Calculated properties

## tantalum monophosphide in I4_1md, free-standing (001) slab, 1.14 nm thick,, 8 atomic layers thick, inequivalent surfaces, Ta-terminated top covered by an ordered hydrogen overlayer at 9 atoms nm⁻², T = 300 K, current ∥ the more conductive in-plane ⟨100⟩ axis
r2SCAN results
remark: not checked against measurements; for the clean film: magnetic here, unlike the bulk, perhaps spuriously; for the clean film: functionals differ widely on its moments
ballistic conductance relative to the clean film along the same crystal direction: 1.38

## 2H-tungsten(IV) sulfide in P6_3/mmc, complex formed by a hydrogen interstitial defect and a vacancy on the tungsten sublattice (H(i)–V(W)), 2H polytype, at the measured lattice, charge -1, Cs symmetry, atom: the defect's H, with 1 S as neighbours
r2SCAN results
remark: the ground state's spin is unsure
largest principal self-force constant with all other atoms frozen: 23.7 eV/Å²
middle eigenvalue of the on-site force-constant matrix with all other atoms held fixed: 1.80 eV/Å²
on-site force constant along the softest direction (all other atoms fixed): 1.68 eV/Å²
decrease in harmonic zero-point energy on replacing hydrogen with deuterium: 70 meV

## wurtzite gallium mononitride in P6_3mc, complex formed by germanium on the gallium site and iron on the gallium site (Ge(Ga)–Fe(Ga)), charge +1, spin 5/2, about Cs symmetry, nucleus: N with 1 Ge at 1.88 Å, 2 Ga at 1.98 Å and 1 Fe at 2.01 Å, 2.01 Å from the atom with the most spin
DD-PBE0 on HSE06 geometries results
a_iso(¹⁴N): 4.71 MHz
axial part b of the ¹⁴N hyperfine interaction (A∥ = a_iso + 2b): 1.02 MHz
¹⁴N quadrupole coupling constant e²qQ/h: 1.45 MHz
local spin population from Voronoi analysis: 0.142 electrons

## N on O's site in amorphous Ga-Zn oxide (Ga:Zn = 5:1), at an O site originally bonded to Ga at 1.81 Å, Ga at 1.92 Å, Zn at 2.02 Å, Fermi level at the conduction band minimum, against ½N2 and ½O2
HSE06 results
remark: a learned potential made the glass; not checked against measurements, and a related check on crystals missed; a single hole may be bound too weakly; one site in one model
formation energy at charge 0: 4.48 eV